Simulation summary

Calculations on Ga2AlN2P (space group P3m1) with HSE06 hybrid DFT yield a bulk modulus K of 143 GPa. With SevenNet-0 (machine-learned potential), we obtain for hexagonal B1 C1 K1 (space group P63/mmc) (remark: doubtful: it relaxed to a cell whose proportions differ from the given one's by over 8%) a bulk modulus K of 112 GPa. With DFT (PBEsol), we obtain for low-cristobalite GaPO4 a bulk modulus K of 17 GPa. With DFT (PBEsol), we obtain for orthorhombic Mo1 Si1 Zr1 (space group Fmmm) a bulk modulus K of 180 GPa. With SevenNet-l3i5 (machine-learned potential), we obtain for trigonal Mg1 Se4 Te2 Zn5 (space group P31m) a bulk modulus K of 50 GPa. With DFT (PBEsol), we obtain for trigonal N4 Nb2 Ta1 V1 (space group P3m1) a bulk modulus K of 343 GPa. With PET-OMat-S (machine-learned potential), we obtain for orthorhombic Al3 Ir2 Rh1 (space group Cmmm) a bulk modulus K of 215 GPa. Calculations on tetragonal Au1 Rh2 Ti3 (space group P4/mmm) with DFT (PBEsol) yield a bulk modulus K of 187 GPa. Calculations on rhombohedral Au1 C4 Cs3 N4 (space group R3c) with DFT (PBEsol) yield a bulk modulus K of 11 GPa. Calculations on orthorhombic C3 Mo4 (space group Cmmm) with DFT (PBEsol) yield a bulk modulus K of 339 GPa. With PET-OMat-S (machine-learned potential), we obtain for trigonal Ag1 Cu3 Pt2 (space group P3m1) a bulk modulus K of 163 GPa. Calculations on tetragonal Ni3 V2 (space group I4/mmm) with DFT (PBEsol) yield a bulk modulus K of 229 GPa. Calculations on BaAg2SnS2Se2 (space group C2) with DFT (PBEsol) yield a bulk modulus K of 38 GPa. With PET-OMat-S+D3(BJ) (machine-learned potential), we obtain for B6Sb5P (space group P31m) a bulk modulus K of 112 GPa. With PET-OMat-S (machine-learned potential), we obtain for tetragonal C4 Ca3 Ni4 Sr1 (space group I-42m) a bulk modulus K of 92 GPa. Calculations on tetragonal Ge1 Mo1 Si1 (space group P4/mmm) with PET-OMat-S (machine-learned potential) yield a bulk modulus K of 177 GPa. With EAM (force field), we obtain for Pd7Au (space group C2/m) a bulk modulus K of 186 GPa. Calculations on rhombohedral B2 Ba1 O6 Si1 (space group R-3) with PET-MAD-S 1.6 (machine-learned potential) yield a bulk modulus K of 127 GPa. With rev-vdW-DF2, we obtain for Zr2SSeTe2 (space group P3m1) a bulk modulus K of 31 GPa. With PET-OMat-S (machine-learned potential), we obtain for orthorhombic Au4 Rh1 Ru3 (space group C222) a bulk modulus K of 197 GPa. Calculations on triclinic Ga1 In3 S4 Te2 (space group P1) with HSE06 hybrid DFT yield a bulk modulus K of 21 GPa. Calculations on trigonal C1 Cu2 N1 V4 (space group P-3m1) with PET-OMAD-S (machine-learned potential) yield a bulk modulus K of 179 GPa. With r2SCAN meta-GGA, we obtain for orthorhombic N2 O1 Si2 (space group Cmc21) a bulk modulus K of 137 GPa. With HSE06 hybrid DFT, we obtain for hexagonal C1 S1 Y2 (space group P63/mmc) a bulk modulus K of 112 GPa.